Calculations on the gas-phase reaction Cr(PF3)5 → Cr(PF3)4 + PF3 with ωB97M-V//PBE0-D3(BJ) (remark: this method missed its lab check) yield a Gibbs free energy of reaction at 500 K and 1 bar of 65 kJ mol⁻¹ and a Gibbs free energy of reaction at 700 K and 1 bar of 28 kJ mol⁻¹.